| formula | case | functional | remark | IR band intensity per simulation cell (electric field along the surface normal) [km/mol] |
|---|---|---|---|---|
| α-cristobalite SiO2(101) surface with 4.9 single silanol groups per nm² | band of the Si-O stretch of OH bonded to Si (mixed with the bend of OH bonded to Si; motion of the slab's own bonds; 5 modes per cell) at the reacting site before the step O-H* + Hf(MeCp)2Me(OMe) → O-Hf(MeCp)2(OMe)* + CH4, 1.6 nm² surface cell | DFT (PBEsol) | not checked against measurements | 300 |
| H-terminated Si(110) (apart from the reaction site) | band of the antisymmetric deformation of SiH3 bonded to Si (mixed with the antisymmetric deformation of SiH3 bonded to Ge; 2 modes per cell) at the reacting site after the step Si2H6(g) → SiH3* + SiH3* (at two bonded surface atoms (bare Si and bare Ge)), 1.3 nm² surface cell | rev-vdW-DF2 | not checked against measurements; the product may have lower forms | 0.5 |